Computed values

Within HISS, O-deficient site (V_O) with added N close to the a-HfO2/a-In2O3 interface (1.0 Å into the a-HfO2 from interface 1) (remark: one site in one model; one charge is only metastable; includes a wider rearrangement of the stack; the same calculation in HSE06 missed its lab check) is found to have a thermodynamic charge-state transition energy (+2/+1) measured from the valence band top of amorphous In2O3 of 3.24 eV. The reaction O-H* + Hf(NMe2)4 → O-Hf(NMe2)3* + HNMe2 (Hf(NMe2)4 = tetrakis(dimethylamido)hafnium) at a full inhibitor layer of acetylacetone (enol) (bound by Hacac + OH* → C5H7O2* + H2O; 3.6 per nm²) on amorphous Al2O3 film surface with an areal OH density of 7.2/nm² (1.11 nm² supercell, gas pressure 10 Pa) was studied in transition-state theory on rev-vdW-DF2//r2SCAN+rVV10 (remark: not checked against measurements; from a constrained structure, not a true saddle; one patch of a glass that a learned potential made; the slab has a lower form; with estimated vibrations), where its log₁₀ of the net reaction rate per surface site (s⁻¹) at 150 °C, side reactions ignored equals -22.7, its log₁₀ of the net reaction rate per surface site (s⁻¹) at 250 °C, side reactions ignored equals -19.4 and its log₁₀ of the net reaction rate per surface site (s⁻¹) at 350 °C, side reactions ignored equals -17.1. the reaction CrO2I2(g) + e⁻ → CrOI2⁻(g) + O(g) was studied in CCSD(T)//ωB97X-D3(BJ) (remark: not checked against measurements; a large triples correction), where its thermochemical onset at 0 K equals 1.66 eV. Within LAK on r2SCAN geometries, Si (Fd-3m) with N on 0.781% of the Si sites (3.9×10²⁰ cm⁻³) (periodic array of neutral dopants, at the undoped r2SCAN lattice, site symmetry 3m, no spin-orbit coupling) (remark: not checked against measurements; another form is close in energy, and other methods may prefer it) is found to have a supercell magnetic moment per dopant atom of 1 μ_B, a N magnetic moment of 0.06 μ_B and a local magnetic moment on the neighbors of N of 0.25 μ_B. the gas-phase oxygen transfer MoO2(acac)2 + CO → MoO(acac)2 + CO2 (acac: acetylacetonate) was studied in transition-state theory with Eckart tunneling on ωB97M-V//ωB97X-D3(BJ) (remark: this method missed its lab check on rates; spin-contaminated), where its common logarithm of the limiting high-pressure reaction probability per collision at 100 °C equals -22.9, its common logarithm of the limiting high-pressure reaction probability per collision at 200 °C equals -19.0, its common logarithm of the limiting high-pressure reaction probability per collision at 300 °C equals -16.5 and its common logarithm of the limiting high-pressure reaction probability per collision at 400 °C equals -14.7. Within HSE06 on r2SCAN+rVV10 geometries, a 5-layer stack of WS2 in AbA BcB CaC AbA CaC stacking (site letters run upward through the stack, cations lowercase and anions uppercase) (remark: not checked against measurements) is found to have a computed band gap of 1.62 eV. Within RPBE + harmonic transition-state theory on rescaled rev-vdW-DF2 geometries and vibrations, inward diffusion of N at the Ru(0001) surface (the most weakly bound atom of an adsorbed layer of 10.5 N atoms/nm² (6 per cell), with the others left on the surface, from its most stable site up to 2.15 Å deep to that 2.15 to 4.3 Å deep) (remark: not checked against measurements) is found to have a decadic logarithm of the 200 °C rate coefficient in s⁻¹ of -3.6, a decadic logarithm of the 300 °C rate coefficient in s⁻¹ of -0.7 and a decadic logarithm of the 400 °C rate coefficient in s⁻¹ of 1.4. An O atom (bonded to 1 Ga and 2 Zn; 3.79 Å from the defect) at interstitial H (charge -1; as H on metal; nearest metals Zn at 1.6 Å, Zn at 1.8 Å, Zn at 1.9 Å, Zn at 3.3 Å and Zn at 3.4 Å) in amorphous Ga-Zn oxide (Ga:Zn = 1:5) was studied in r2SCAN (remark: not checked against measurements; a learned potential made the glass; usually not the lowest form at this charge; without the cell's charged background, about 0.2 eV higher per unit of positive charge; with the core hole its sign may differ), where its initial-state ΔBE(O 1s) vs. the O mean in the defect-free film equals -0.24 eV and its O 1s binding energy shift in the initial-state approximation, relative to the same atom without the defect equals 0.12 eV.